Relaxed structures from a DFT study of the etch step *Zn + *OH + HF(g) + HF(g) → *Zn-F + HF(g) + H2O(g) (HF turning OH into H2O, with a second HF as the proton's relay) on hydroxylated wurtzite ZnO(0001), with 5.6 bridging OH per nm²

They can include metastable forms, forms that only their symmetry keeps from distorting, and reference structures, such as a clean host or a free molecule. Many lattices were held, and may come from another functional. Learned potentials proposed many of the starting structures, and made any amorphous part.

A slab (2 F, 14 H, 54 O and 48 Zn atoms), relaxed in r2SCAN+rVV10 with the first 54 atoms held:
118
Lattice="11.174 0 0 -5.587 9.677 0 0 0 25" pbc="T T F"
H 0.863 1.576 6
H 6.45 1.576 6
H 0.863 4.802 6
H 6.45 4.801 6
H 0.863 8.027 6
H 6.45 8.027 6
O 0.86 1.577 6.964
O 6.447 1.577 6.964
O 3.672 3.197 6.997
O 9.259 3.197 6.997
O 0.86 4.803 6.964
O 6.447 4.803 6.964
O -1.915 6.423 6.997
O 3.672 6.423 6.997
O 0.86 8.028 6.964
O 6.447 8.029 6.964
O -1.915 9.648 6.997
O 3.672 9.649 6.997
Zn 4.475 1.585 7.592
Zn 10.062 1.585 7.592
Zn 1.898 3.19 7.626
Zn 7.486 3.19 7.626
Zn -1.112 4.81 7.592
Zn 4.475 4.81 7.592
Zn -3.689 6.416 7.626
Zn 1.899 6.416 7.626
Zn -1.112 8.036 7.592
Zn 4.475 8.036 7.592
Zn -3.689 9.642 7.626
Zn 1.898 9.642 7.626
O 4.606 1.587 9.586
O 10.193 1.587 9.586
O 1.751 3.179 9.559
O 7.339 3.179 9.559
O -0.981 4.812 9.586
O 4.606 4.812 9.586
O 1.752 6.405 9.559
O 7.339 6.405 9.559
O -0.981 8.038 9.586
O 4.606 8.038 9.586
O -3.836 9.63 9.559
O 1.751 9.63 9.559
Zn 3.638 3.2 10.166
Zn 9.225 3.2 10.166
Zn -1.949 6.425 10.166
Zn 3.638 6.425 10.166
Zn -1.949 9.651 10.166
Zn 3.638 9.651 10.166
Zn 0.864 1.565 10.272
Zn 6.451 1.565 10.272
Zn 0.864 4.791 10.272
Zn 6.451 4.79 10.272
Zn 0.864 8.016 10.272
Zn 6.451 8.016 10.272
O 3.576 3.183 12.128
O 9.17 3.164 12.127
O -2.007 6.403 12.136
O 3.59 6.417 12.132
O -1.983 9.625 12.144
O 3.616 9.664 12.136
O 0.89 1.558 12.237
O 6.426 1.58 12.222
O 0.89 4.822 12.236
O 6.442 4.828 12.222
O 6.479 8.016 12.228
O 0.889 8.055 12.244
Zn -1.037 4.784 12.671
Zn 4.536 4.789 12.729
Zn -1.033 8.005 12.707
Zn 4.568 8.03 12.689
Zn 4.523 1.583 12.754
Zn 10.166 1.589 12.759
Zn 7.395 0.013 12.911
Zn 7.336 3.204 12.891
Zn 1.796 6.44 12.932
Zn 1.779 3.184 12.95
Zn 7.361 6.41 12.984
Zn -3.792 9.618 12.953
O -1.034 4.712 14.597
O 4.526 8.02 14.61
O 4.457 1.568 14.691
O 10.19 1.613 14.713
O 4.463 4.771 14.652
O -1.014 7.926 14.659
O 7.438 0.087 14.918
O 1.719 3.203 14.93
O 7.315 3.213 14.851
O 7.396 6.379 14.985
O 1.787 6.515 14.987
O -3.745 9.545 14.958
Zn 9.183 3.16 15.284
Zn 0.753 4.864 15.409
Zn -1.864 6.315 15.354
Zn 3.721 6.415 15.357
Zn 0.78 8.175 15.408
Zn -1.842 9.564 15.352
Zn 3.753 9.645 15.361
Zn 3.656 3.198 15.495
Zn 0.802 1.46 15.556
Zn 6.25 1.631 15.568
Zn 6.235 4.78 15.598
Zn 6.257 7.968 15.619
O 5.432 3.151 16.722
O 5.279 6.374 16.714
O -0.232 9.494 16.695
O 5.269 9.506 16.705
O -0.531 5.762 16.864
O -1.528 3.381 17.292
H -1.194 4.329 17.312
F 2.704 3.73 17.447
F 0.914 2.259 17.458
H -0.718 2.86 17.487
H 1.889 3.08 17.493
H -0.241 6.329 17.587
H 10.859 0.003 17.651
H 5.252 3.164 17.666
H 5.144 6.365 17.666
H -0.299 9.491 17.655

A slab (2 F, 14 H, 54 O and 48 Zn atoms), relaxed in r2SCAN+rVV10 with the first 54 atoms held:
118
Lattice="11.174 0 0 -5.587 9.677 0 0 0 25" pbc="T T F"
H 0.863 1.576 6
H 6.45 1.576 6
H 0.863 4.802 6
H 6.45 4.801 6
H 0.863 8.027 6
H 6.45 8.027 6
O 0.86 1.577 6.964
O 6.447 1.577 6.964
O 3.672 3.197 6.997
O 9.259 3.197 6.997
O 0.86 4.803 6.964
O 6.447 4.803 6.964
O -1.915 6.423 6.997
O 3.672 6.423 6.997
O 0.86 8.028 6.964
O 6.447 8.029 6.964
O -1.915 9.648 6.997
O 3.672 9.649 6.997
Zn 4.475 1.585 7.592
Zn 10.062 1.585 7.592
Zn 1.898 3.19 7.626
Zn 7.486 3.19 7.626
Zn -1.112 4.81 7.592
Zn 4.475 4.81 7.592
Zn -3.689 6.416 7.626
Zn 1.899 6.416 7.626
Zn -1.112 8.036 7.592
Zn 4.475 8.036 7.592
Zn -3.689 9.642 7.626
Zn 1.898 9.642 7.626
O 4.606 1.587 9.586
O 10.193 1.587 9.586
O 1.751 3.179 9.559
O 7.339 3.179 9.559
O -0.981 4.812 9.586
O 4.606 4.812 9.586
O 1.752 6.405 9.559
O 7.339 6.405 9.559
O -0.981 8.038 9.586
O 4.606 8.038 9.586
O -3.836 9.63 9.559
O 1.751 9.63 9.559
Zn 3.638 3.2 10.166
Zn 9.225 3.2 10.166
Zn -1.949 6.425 10.166
Zn 3.638 6.425 10.166
Zn -1.949 9.651 10.166
Zn 3.638 9.651 10.166
Zn 0.864 1.565 10.272
Zn 6.451 1.565 10.272
Zn 0.864 4.791 10.272
Zn 6.451 4.79 10.272
Zn 0.864 8.016 10.272
Zn 6.451 8.016 10.272
O 3.573 3.182 12.132
O 9.169 3.17 12.129
O -2.001 6.416 12.14
O 3.593 6.412 12.141
O -1.965 9.618 12.123
O 3.632 9.666 12.136
O 0.911 1.569 12.238
O 6.45 1.58 12.215
O 0.891 4.823 12.243
O 6.434 4.815 12.228
O 6.471 7.993 12.216
O 0.886 8.059 12.249
Zn 4.541 1.576 12.723
Zn 10.182 1.599 12.742
Zn -1.04 4.791 12.666
Zn 4.569 8.029 12.695
Zn 4.533 4.782 12.753
Zn -1.033 8.015 12.751
Zn 7.408 0.011 12.913
Zn 7.337 3.2 12.911
Zn 1.794 6.448 12.93
Zn -3.775 9.596 12.897
Zn 1.787 3.197 12.973
Zn 7.365 6.397 12.978
O 4.506 1.537 14.641
O -1.055 4.727 14.591
O 4.534 8.023 14.624
O -0.93 1.639 14.695
O 4.417 4.728 14.683
O -1.021 7.956 14.704
O 7.488 0.087 14.913
O 7.316 3.202 14.88
O -3.733 9.471 14.86
O 1.697 3.234 14.988
O 7.383 6.34 14.977
O 1.78 6.527 14.99
Zn 9.397 0.001 15.342
Zn 9.198 3.154 15.277
Zn 3.719 6.411 15.338
Zn 0.719 4.897 15.4
Zn -1.878 6.333 15.352
Zn 0.789 8.205 15.407
Zn -1.865 9.618 15.437
Zn 0.897 1.416 15.49
Zn 3.637 3.076 15.505
Zn 6.258 1.618 15.566
Zn 6.204 4.765 15.601
Zn 6.287 7.962 15.584
O 5.349 3.164 16.736
O 5.279 6.409 16.712
O -0.166 9.554 16.697
O 5.395 9.645 16.68
F 2.664 1.584 16.933
O -0.552 5.767 16.871
O -1.546 3.398 17.288
H -1.194 4.343 17.308
H 10.96 0.091 17.634
H -0.786 2.87 17.6
H -0.27 6.341 17.591
H 1.697 2.071 17.708
H 5.256 3.107 17.692
H 5.173 6.413 17.668
H -0.248 9.587 17.655
F 0.866 2.432 18.167

A slab (1 F, 11 H, 53 O and 48 Zn atoms), relaxed in r2SCAN+rVV10 with the first 54 atoms held:
113
Lattice="11.174 0 0 -5.587 9.677 0 0 0 25" pbc="T T F"
H 0.863 1.576 6
H 6.45 1.576 6
H 0.863 4.802 6
H 6.45 4.801 6
H 0.863 8.027 6
H 6.45 8.027 6
O 0.86 1.577 6.964
O 6.447 1.577 6.964
O 3.672 3.197 6.997
O 9.259 3.197 6.997
O 0.86 4.803 6.964
O 6.447 4.803 6.964
O -1.915 6.423 6.997
O 3.672 6.423 6.997
O 0.86 8.028 6.964
O 6.447 8.029 6.964
O -1.915 9.648 6.997
O 3.672 9.649 6.997
Zn 4.475 1.585 7.592
Zn 10.062 1.585 7.592
Zn 1.898 3.19 7.626
Zn 7.486 3.19 7.626
Zn -1.112 4.81 7.592
Zn 4.475 4.81 7.592
Zn -3.689 6.416 7.626
Zn 1.899 6.416 7.626
Zn -1.112 8.036 7.592
Zn 4.475 8.036 7.592
Zn -3.689 9.642 7.626
Zn 1.898 9.642 7.626
O 4.606 1.587 9.586
O 10.193 1.587 9.586
O 1.751 3.179 9.559
O 7.339 3.179 9.559
O -0.981 4.812 9.586
O 4.606 4.812 9.586
O 1.752 6.405 9.559
O 7.339 6.405 9.559
O -0.981 8.038 9.586
O 4.606 8.038 9.586
O -3.836 9.63 9.559
O 1.751 9.63 9.559
Zn 3.638 3.2 10.166
Zn 9.225 3.2 10.166
Zn -1.949 6.425 10.166
Zn 3.638 6.425 10.166
Zn -1.949 9.651 10.166
Zn 3.638 9.651 10.166
Zn 0.864 1.565 10.272
Zn 6.451 1.565 10.272
Zn 0.864 4.791 10.272
Zn 6.451 4.79 10.272
Zn 0.864 8.016 10.272
Zn 6.451 8.016 10.272
O 3.601 3.173 12.121
O 9.218 3.207 12.13
O 3.605 6.381 12.136
O -2.007 9.651 12.127
O 0.866 1.586 12.204
O 6.502 1.576 12.244
O 0.885 4.787 12.218
O 6.465 4.815 12.233
O -1.994 6.456 12.15
O 6.438 7.982 12.211
O 3.58 9.647 12.152
O 0.872 8.027 12.271
Zn 4.57 1.578 12.693
Zn 10.154 1.58 12.744
Zn -1.021 4.838 12.701
Zn 4.54 8.017 12.705
Zn 4.558 4.762 12.755
Zn -1.05 8.066 12.763
Zn 1.798 3.17 12.948
Zn 7.408 3.223 12.9
Zn 1.798 6.38 12.912
Zn -3.856 9.624 12.863
Zn 7.371 6.415 12.984
Zn 1.787 9.637 12.982
O 4.645 1.511 14.62
O -1.017 4.917 14.635
O 4.445 7.993 14.634
O 10.152 1.589 14.674
O 4.528 4.669 14.689
O -1.079 8.198 14.732
O -3.955 9.556 14.802
O 1.818 3.174 14.901
O 7.495 3.282 14.892
O 1.817 6.349 14.925
O 7.402 6.419 14.989
O 1.76 9.638 15.095
Zn 3.486 0.099 15.263
Zn -1.773 3.251 15.316
Zn 3.733 6.321 15.318
Zn 6.411 1.717 15.395
Zn -1.86 6.505 15.381
Zn 0.741 7.927 15.428
Zn 3.747 9.655 15.366
Zn 3.704 3.021 15.499
Zn 0.742 4.743 15.522
Zn 6.292 4.795 15.597
Zn 6.215 8.003 15.566
Zn 0.799 1.551 15.69
F 2.858 1.387 16.74
O 5.495 3.071 16.712
O -0.228 3.277 16.711
O 5.29 6.372 16.711
O -0.27 6.621 16.735
O 5.308 9.614 16.734
H 5.391 2.931 17.658
H -0.34 3.384 17.66
H 5.168 6.375 17.665
H -0.385 6.779 17.677
H 5.215 9.591 17.691

A slab (1 F, 11 H, 53 O and 48 Zn atoms), relaxed in r2SCAN+rVV10 with the first 54 atoms held:
113
Lattice="11.174 0 0 -5.587 9.677 0 0 0 25" pbc="T T F"
H 0.863 1.576 6
H 6.45 1.576 6
H 0.863 4.802 6
H 6.45 4.801 6
H 0.863 8.027 6
H 6.45 8.027 6
O 0.86 1.577 6.964
O 6.447 1.577 6.964
O 3.672 3.197 6.997
O 9.259 3.197 6.997
O 0.86 4.803 6.964
O 6.447 4.803 6.964
O -1.915 6.423 6.997
O 3.672 6.423 6.997
O 0.86 8.028 6.964
O 6.447 8.029 6.964
O -1.915 9.648 6.997
O 3.672 9.649 6.997
Zn 4.475 1.585 7.592
Zn 10.062 1.585 7.592
Zn 1.898 3.19 7.626
Zn 7.486 3.19 7.626
Zn -1.112 4.81 7.592
Zn 4.475 4.81 7.592
Zn -3.689 6.416 7.626
Zn 1.899 6.416 7.626
Zn -1.112 8.036 7.592
Zn 4.475 8.036 7.592
Zn -3.689 9.642 7.626
Zn 1.898 9.642 7.626
O 4.606 1.587 9.586
O 10.193 1.587 9.586
O 1.751 3.179 9.559
O 7.339 3.179 9.559
O -0.981 4.812 9.586
O 4.606 4.812 9.586
O 1.752 6.405 9.559
O 7.339 6.405 9.559
O -0.981 8.038 9.586
O 4.606 8.038 9.586
O -3.836 9.63 9.559
O 1.751 9.63 9.559
Zn 3.638 3.2 10.166
Zn 9.225 3.2 10.166
Zn -1.949 6.425 10.166
Zn 3.638 6.425 10.166
Zn -1.949 9.651 10.166
Zn 3.638 9.651 10.166
Zn 0.864 1.565 10.272
Zn 6.451 1.565 10.272
Zn 0.864 4.791 10.272
Zn 6.451 4.79 10.272
Zn 0.864 8.016 10.272
Zn 6.451 8.016 10.272
O 3.571 3.185 12.131
O -1.994 6.428 12.145
O 3.607 6.411 12.134
O -1.977 9.631 12.112
O 3.62 9.666 12.144
O 6.454 1.549 12.211
O 0.92 1.574 12.234
O 9.187 3.176 12.17
O 0.896 4.824 12.24
O 6.432 4.816 12.228
O 6.476 7.986 12.213
O 0.879 8.063 12.234
Zn 4.538 1.575 12.719
Zn 10.208 1.562 12.736
Zn -1.016 4.829 12.667
Zn 4.573 8.029 12.691
Zn 4.526 4.779 12.764
Zn -1.031 8.048 12.76
Zn 7.296 3.181 12.863
Zn 1.801 6.465 12.91
Zn -3.776 9.595 12.904
Zn 1.789 3.201 12.99
Zn 7.373 6.395 12.98
Zn 1.81 9.659 12.969
O 4.543 1.559 14.625
O -1.033 4.774 14.635
O 4.559 8.039 14.617
O -0.884 1.637 14.723
O 4.435 4.72 14.696
O -1.045 8.035 14.694
O -3.756 9.458 14.849
O 7.322 3.18 14.861
Zn 9.2 3.16 14.928
O 1.832 6.552 14.917
O 7.489 0.035 14.96
O 1.695 3.273 14.994
O 7.405 6.315 14.981
Zn 3.742 6.42 15.314
Zn 0.773 4.953 15.403
Zn -1.857 6.408 15.362
Zn 3.814 9.675 15.364
Zn 3.7 0.01 15.483
Zn 3.643 3.06 15.527
Zn 0.966 1.424 15.593
Zn 6.272 1.574 15.581
Zn 6.217 4.756 15.599
Zn 6.305 7.958 15.559
Zn 0.73 8.118 15.566
O 5.407 3.169 16.745
O -0.248 6.242 16.709
O 5.298 6.431 16.708
O -0.156 9.602 16.731
O 5.383 9.671 16.717
F 2.704 1.524 16.774
H 10.91 0.001 17.677
H 5.298 3.119 17.699
H -0.328 6.138 17.662
H 5.175 6.454 17.662
H -0.271 9.622 17.685

A slab (1 F, 11 H, 53 O and 48 Zn atoms), relaxed in r2SCAN+rVV10 with the first 54 atoms held:
113
Lattice="11.174 0 0 -5.587 9.677 0 0 0 25" pbc="T T F"
H 0.863 1.576 6
H 6.45 1.576 6
H 0.863 4.802 6
H 6.45 4.801 6
H 0.863 8.027 6
H 6.45 8.027 6
O 0.86 1.577 6.964
O 6.447 1.577 6.964
O 3.672 3.197 6.997
O 9.259 3.197 6.997
O 0.86 4.803 6.964
O 6.447 4.803 6.964
O -1.915 6.423 6.997
O 3.672 6.423 6.997
O 0.86 8.028 6.964
O 6.447 8.029 6.964
O -1.915 9.648 6.997
O 3.672 9.649 6.997
Zn 4.475 1.585 7.592
Zn 10.062 1.585 7.592
Zn 1.898 3.19 7.626
Zn 7.486 3.19 7.626
Zn -1.112 4.81 7.592
Zn 4.475 4.81 7.592
Zn -3.689 6.416 7.626
Zn 1.899 6.416 7.626
Zn -1.112 8.036 7.592
Zn 4.475 8.036 7.592
Zn -3.689 9.642 7.626
Zn 1.898 9.642 7.626
O 4.606 1.587 9.586
O 10.193 1.587 9.586
O 1.751 3.179 9.559
O 7.339 3.179 9.559
O -0.981 4.812 9.586
O 4.606 4.812 9.586
O 1.752 6.405 9.559
O 7.339 6.405 9.559
O -0.981 8.038 9.586
O 4.606 8.038 9.586
O -3.836 9.63 9.559
O 1.751 9.63 9.559
Zn 3.638 3.2 10.166
Zn 9.225 3.2 10.166
Zn -1.949 6.425 10.166
Zn 3.638 6.425 10.166
Zn -1.949 9.651 10.166
Zn 3.638 9.651 10.166
Zn 0.864 1.565 10.272
Zn 6.451 1.565 10.272
Zn 0.864 4.791 10.272
Zn 6.451 4.79 10.272
Zn 0.864 8.016 10.272
Zn 6.451 8.016 10.272
O 3.6 3.171 12.121
O 9.216 3.205 12.13
O 3.606 6.381 12.135
O -2.007 9.65 12.128
O 0.867 1.587 12.204
O 6.502 1.574 12.244
O 0.885 4.787 12.217
O 6.465 4.814 12.232
O -1.994 6.456 12.151
O 6.439 7.982 12.211
O 3.581 9.646 12.152
O 0.872 8.026 12.271
Zn 4.57 1.576 12.694
Zn 10.154 1.58 12.744
Zn -1.022 4.836 12.699
Zn 4.541 8.017 12.705
Zn 4.558 4.761 12.754
Zn -1.05 8.065 12.765
Zn 7.407 3.221 12.9
Zn 1.799 6.378 12.911
Zn -3.857 9.625 12.863
Zn 1.797 3.171 12.95
Zn 7.369 6.415 12.983
Zn 1.789 9.635 12.982
O 4.644 1.509 14.621
O -1.017 4.909 14.633
O 4.448 7.99 14.634
O 10.155 1.584 14.674
O 4.532 4.666 14.687
O -1.076 8.194 14.736
O -3.954 9.555 14.802
O 1.817 3.18 14.903
O 7.495 3.279 14.893
O 1.822 6.349 14.92
O 7.404 6.418 14.987
O 1.762 9.637 15.095
Zn 3.485 0.098 15.26
Zn -1.772 3.244 15.315
Zn 3.736 6.319 15.315
Zn 6.41 1.715 15.396
Zn -1.858 6.499 15.372
Zn 0.747 7.926 15.424
Zn 3.75 9.651 15.367
Zn 3.703 3.021 15.498
Zn 0.74 4.746 15.53
Zn 6.295 4.793 15.596
Zn 6.218 8 15.568
Zn 0.802 1.552 15.694
F 2.846 1.393 16.736
O 5.493 3.068 16.712
O -0.23 3.265 16.713
O 5.295 6.368 16.709
O -0.254 6.597 16.725
O 5.309 9.608 16.736
H 5.389 2.925 17.658
H -0.343 3.358 17.664
H 5.174 6.366 17.663
H -0.355 6.724 17.673
H 5.216 9.578 17.692

A slab (1 F, 11 H, 53 O and 48 Zn atoms), relaxed in r2SCAN+rVV10 with the first 54 atoms held:
113
Lattice="11.174 0 0 -5.587 9.677 0 0 0 25" pbc="T T F"
H 0.863 1.576 6
H 6.45 1.576 6
H 0.863 4.802 6
H 6.45 4.802 6
H 0.863 8.027 6
H 6.45 8.027 6
O 0.86 1.577 6.964
O 6.447 1.577 6.964
O 3.672 3.197 6.997
O 9.259 3.197 6.997
O 0.86 4.803 6.964
O 6.447 4.803 6.964
O -1.915 6.423 6.997
O 3.672 6.423 6.997
O 0.86 8.028 6.964
O 6.447 8.029 6.964
O -1.915 9.648 6.997
O 3.672 9.648 6.997
Zn 4.475 1.585 7.592
Zn 10.062 1.585 7.592
Zn 1.898 3.19 7.626
Zn 7.486 3.19 7.626
Zn -1.112 4.81 7.592
Zn 4.475 4.81 7.592
Zn -3.688 6.416 7.626
Zn 1.898 6.416 7.626
Zn -1.112 8.036 7.592
Zn 4.475 8.036 7.592
Zn -3.688 9.642 7.626
Zn 1.898 9.642 7.626
O 4.606 1.587 9.586
O 10.193 1.587 9.586
O 1.752 3.179 9.559
O 7.339 3.179 9.559
O -0.981 4.812 9.586
O 4.606 4.812 9.586
O 1.752 6.405 9.559
O 7.339 6.405 9.559
O -0.981 8.038 9.586
O 4.606 8.038 9.586
O -3.836 9.63 9.559
O 1.752 9.63 9.559
Zn 3.638 3.2 10.166
Zn 9.225 3.2 10.166
Zn -1.949 6.425 10.166
Zn 3.638 6.425 10.166
Zn -1.949 9.651 10.166
Zn 3.638 9.651 10.166
Zn 0.864 1.565 10.272
Zn 6.451 1.565 10.272
Zn 0.864 4.791 10.272
Zn 6.451 4.79 10.272
Zn 0.864 8.016 10.272
Zn 6.451 8.016 10.272
O 3.584 3.19 12.129
O 9.178 3.194 12.13
O -2.005 6.415 12.129
O 3.59 6.413 12.131
O -2.007 9.642 12.128
O 3.579 9.643 12.135
O 0.887 1.572 12.233
O 6.483 1.572 12.237
O 0.892 4.793 12.231
O 6.477 4.802 12.231
O 0.895 8.025 12.236
O 6.472 8.023 12.233
Zn 4.561 1.577 12.674
Zn 10.146 1.578 12.69
Zn -1.024 4.808 12.687
Zn 4.561 4.798 12.69
Zn -1.028 8.028 12.671
Zn 4.555 8.031 12.689
Zn 1.784 3.18 12.968
Zn 7.375 3.194 12.958
Zn 1.787 6.404 12.958
Zn 7.367 6.414 12.969
Zn -3.811 9.635 12.963
Zn 1.783 9.636 12.979
O 4.54 1.567 14.601
O 10.118 1.575 14.62
O -1.032 4.817 14.617
O 4.551 4.785 14.62
O -1.048 8.033 14.598
O 4.53 8.027 14.618
O 1.811 3.173 14.977
O 7.402 3.202 14.965
O 1.813 6.393 14.965
O 7.395 6.418 14.977
O -3.796 9.634 14.973
O 1.785 9.635 15.014
Zn 3.726 3.175 15.328
Zn 9.318 3.203 15.317
Zn -1.863 6.425 15.323
Zn 3.727 6.401 15.318
Zn -1.876 9.638 15.28
Zn 3.716 9.639 15.339
Zn 0.679 1.572 15.59
Zn 6.269 1.585 15.554
Zn 0.697 4.794 15.587
Zn 6.281 4.799 15.587
Zn 0.68 8.009 15.557
Zn 6.264 8.022 15.589
O 5.306 3.129 16.7
O -0.289 3.209 16.708
O 5.294 6.398 16.709
O -0.284 6.477 16.701
F -0.375 9.637 16.715
O 5.281 9.641 16.718
H 5.178 3.011 17.646
H -0.417 6.611 17.644
H -0.419 3.234 17.661
H 5.164 6.389 17.662
H 5.157 9.646 17.672

A slab (1 F, 11 H, 53 O and 48 Zn atoms), relaxed in r2SCAN+rVV10 with the first 54 atoms held:
113
Lattice="11.174 0 0 -5.587 9.677 0 0 0 25" pbc="T T F"
H 0.863 1.576 6
H 6.45 1.576 6
H 0.863 4.802 6
H 6.45 4.801 6
H 0.863 8.027 6
H 6.45 8.027 6
O 0.86 1.577 6.964
O 6.447 1.577 6.964
O 3.672 3.197 6.997
O 9.259 3.197 6.997
O 0.86 4.803 6.964
O 6.447 4.803 6.964
O -1.915 6.423 6.997
O 3.672 6.423 6.997
O 0.86 8.028 6.964
O 6.447 8.029 6.964
O -1.915 9.648 6.997
O 3.672 9.649 6.997
Zn 4.475 1.585 7.592
Zn 10.062 1.585 7.592
Zn 1.898 3.19 7.626
Zn 7.486 3.19 7.626
Zn -1.112 4.81 7.592
Zn 4.475 4.81 7.592
Zn -3.689 6.416 7.626
Zn 1.899 6.416 7.626
Zn -1.112 8.036 7.592
Zn 4.475 8.036 7.592
Zn -3.689 9.642 7.626
Zn 1.898 9.642 7.626
O 4.606 1.587 9.586
O 10.193 1.587 9.586
O 1.751 3.179 9.559
O 7.339 3.179 9.559
O -0.981 4.812 9.586
O 4.606 4.812 9.586
O 1.752 6.405 9.559
O 7.339 6.405 9.559
O -0.981 8.038 9.586
O 4.606 8.038 9.586
O -3.836 9.63 9.559
O 1.751 9.63 9.559
Zn 3.638 3.2 10.166
Zn 9.225 3.2 10.166
Zn -1.949 6.425 10.166
Zn 3.638 6.425 10.166
Zn -1.949 9.651 10.166
Zn 3.638 9.651 10.166
Zn 0.864 1.565 10.272
Zn 6.451 1.565 10.272
Zn 0.864 4.791 10.272
Zn 6.451 4.79 10.272
Zn 0.864 8.016 10.272
Zn 6.451 8.016 10.272
O 3.569 3.183 12.132
O -2.002 6.434 12.138
O 3.588 6.408 12.141
O -1.971 9.619 12.118
O 3.637 9.663 12.139
O 0.924 1.574 12.233
O 6.446 1.565 12.207
O 9.18 3.166 12.159
O 0.9 4.823 12.235
O 6.425 4.825 12.228
O 6.469 7.985 12.214
O 0.877 8.059 12.251
Zn -1.021 4.828 12.635
Zn 4.53 1.572 12.72
Zn 10.213 1.567 12.737
Zn 4.569 8.015 12.698
Zn 4.521 4.779 12.766
Zn -1.04 8.034 12.786
Zn 7.41 0.003 12.918
Zn 7.297 3.196 12.864
Zn 1.79 6.45 12.941
Zn -3.777 9.591 12.901
Zn 1.785 3.203 12.996
Zn 7.373 6.4 12.991
O 4.541 1.542 14.628
O -1.042 4.761 14.571
O 4.538 8.023 14.626
O -0.878 1.641 14.722
O 4.42 4.721 14.698
O -1.042 7.995 14.735
O -3.756 9.45 14.844
O 7.515 0.088 14.91
O 7.318 3.195 14.859
Zn 9.199 3.163 14.929
O 1.695 3.268 14.999
O 7.4 6.321 14.986
O 1.785 6.543 14.983
Zn 3.716 6.41 15.337
Zn 9.418 0.003 15.355
Zn -1.86 6.351 15.414
Zn 0.783 8.209 15.419
Zn 3.641 3.054 15.525
Zn 0.716 4.91 15.461
Zn -1.889 9.672 15.49
Zn 0.976 1.421 15.59
Zn 6.273 1.598 15.571
Zn 6.208 4.769 15.602
Zn 6.297 7.953 15.568
O 5.399 3.167 16.74
O 5.281 6.423 16.715
O -0.107 9.576 16.715
O 5.394 9.66 16.71
F 2.72 1.498 16.769
O -0.513 5.779 16.837
H -0.226 6.332 17.569
H 10.915 -0.001 17.67
H 5.294 3.112 17.695
H 5.181 6.43 17.671
H -0.175 9.599 17.674
